Calculated properties

HSE06 on r²SCAN geometries run on a-InGaZnO4, O atom (bonded to 1 In and 2 Ga; 3.37 Å from the defect) at interstitial H (charge +1; as a hydroxyl; nearest metals Ga at 2.3 Å, Zn at 2.5 Å, Zn at 2.5 Å, In at 2.6 Å and Zn at 2.7 Å) (remark: such values missed their lab check; a learned potential made the glass) finished: oxygen-17 quadrupolar coupling C_Q = 5.65 MHz
LAK on r²SCAN geometries run on amorphous In-Ga oxide (In:Ga = 1:1), O atom (bonded to 3 In and 1 Ga; to 2 In and 1 Ga without the defect; 3.63 Å from the defect) at interstitial H (charge -1; as a hydroxyl; nearest metals Ga at 2.5 Å, Ga at 2.5 Å, Ga at 2.5 Å, In at 2.5 Å and Ga at 3.1 Å) (remark: such values missed their lab check; a learned potential made the glass; metals trap two of the electrons, and in HSE06 such forms are almost never as stable as charge +1; includes a lasting rearrangement of the glass) finished: oxygen-17 quadrupolar coupling C_Q = 4.32 MHz
LAK on r²SCAN geometries run on amorphous indium-zinc oxide (1:5 In:Zn), O atom (bonded to 3 In; 2.70 Å from the defect) at interstitial H (charge +1; as a hydroxyl; nearest metals Zn at 2.4 Å, In at 2.8 Å, Zn at 2.8 Å, Zn at 2.8 Å and In at 2.9 Å) (remark: such values missed their lab check; a learned potential made the glass; includes a lasting rearrangement of the glass; the sign means little, as η is near 1) finished: oxygen-17 quadrupolar coupling C_Q = -3.68 MHz
LAK on r²SCAN geometries run on amorphous In-Ga-Zn oxide (In:Ga:Zn = 1:3:2), O atom (neighbours Ga at 1.93 Å (which has 4 O), Ga at 1.96 Å (3 O), Ga at 2.01 Å (4 O), In at 2.41 Å (5 O); 2.36 Å from the defect) at an O vacancy (charge 0; the missing O was bonded to 3 Ga; nearest metals Ga at 1.4 Å, Ga at 1.7 Å, Ga at 2.1 Å, Ga at 3.5 Å and Ga at 3.5 Å) (remark: such values missed their lab check; a learned potential made the glass) finished: oxygen-17 quadrupolar coupling C_Q = -3.78 MHz, quadrupolar asymmetry parameter ηQ = 0.32